Computed values

| Compound | Space group | System | Functional | Remark | Substitution energy [eV] |
|---|---|---|---|---|---|
| TeOSe | P21/m | Sb substituting for Se, 1 in 8 | rVV10 | - | 1.13 |
| La2Pt2In | P4/mbm | Al substituting for In, 1 in 6 | PET-OMat-S (machine-learned potential) | - | 0.34 |
| columbite titanium(IV) oxide | - | Ti-site Ca, 1 in 8 | MACE-MPA-0 (machine-learned potential) | - | 4.20 |
| Ga$_3$InP$_4$ | Amm2 | P-site N (next to 4 Ga), 1 in 16 | MACE-MPA-0 (machine-learned potential) | - | 1.37 |
| 2H delafossite copper aluminum dioxide | - | Al-site Ti, 1 in 18 | r2SCAN meta-GGA | doubtful: the run may have ended in a false, metastable or unconverged electronic or spin state | 1.39 |
| Au$_5$CuMg$_4$ | P4/mmm | Mg-site Cd (8-fold site), 1 in 16 | MS-PBEl | doubtful: it includes the strain energy of another functional's geometry | 0.91 |
| InN$_2$Zr$_3$ | P6$_3$/mmc | N-site B, 1 in 12 | PET-MAD-S 1.6 (machine-learned potential) | - | 2.03 |
| Pd$_6$S | P-31c | Pd-site Pt, 1 in 36 | PET-OMat-S (machine-learned potential) | - | 0.17 |
| A15 AlMo$_3$ | Pm-3n | Al-site Sn, 1 in 8 | r2SCAN meta-GGA | - | 1.26 |
| CoNi$_4$Pt$_4$ | I4/mmm | Ni-site Fe, 1 in 12 | r2SCAN meta-GGA | - | -0.70 |
| La6SnBi | P4/mmm | Mg substituting for Sn, 1 in 4 | r2SCAN meta-GGA | - | 2.19 |
| In$_4$NP$_3$ | Pmm2 | N-site Si, 1 in 4 | MACE-MPA-0 (machine-learned potential) | - | 0.22 |
| Ge$_6$Y$_5$ | Cmmm | Ge-site Sb (9-fold site), 1 in 18 | TM | doubtful: it includes the strain energy of another functional's geometry | 0.31 |
| BaSnZn | P6$_3$/mmc | Zn-site Ga, 1 in 8 | TM | doubtful: it includes the strain energy of another functional's geometry | -0.27 |
| hexagonal digallium trisulfide | - | S-site Bi (site 3 of 3), 1 in 18 | r2SCAN+D4 | - | 2.45 |
| V4SnC2Se | P-6m2 | P substituting for C, 1 in 8 | r2SCAN-L | doubtful: it includes the strain energy of another functional's geometry | 0.43 |
| MgHg4Te5 | Cm | Al substituting for Hg (site 3 of 4), 1 in 12 | PET-OMat-S (machine-learned potential) | - | -0.50 |
| CoGa$_3$Ni$_2$ | P4/mmm | Co-site Pt, 1 in 4 | DFT (PBEsol) | - | -0.18 |
| tetragonal dizinc titanate | - | Ti-site Sc, 1 in 4 | MACE-MPA-0 (machine-learned potential) | - | 0.43 |
| calcium ruthenium trioxide | P6$_3$22 | Ca-site In, 1 in 6 | AM05 | doubtful: it includes the strain energy of another functional's geometry | 4.15 |
| Al$_2$C$_2$HfZr$_3$ | P3m1 | C-site Ge (next to 6 Zr), 1 in 8 | r2SCAN+SOC | - | 3.14 |
| BiBr | P-1 | Sn substituting for Bi (site 1 of 4), 1 in 16 | SevenNet-l3i5 (machine-learned potential) | doubtful: it includes the strain energy of another functional's geometry | -0.05 |
| Cd3ZnSe3Te | Pm | Au substituting for Zn, 1 in 4 | DFT (PBEsol) | - | 1.91 |
| PbS$_2$Zn | P3m1 | S-site Se (site 4 of 4), 1 in 16 | DFT-LDA | doubtful: it includes the strain energy of another functional's geometry | 0.09 |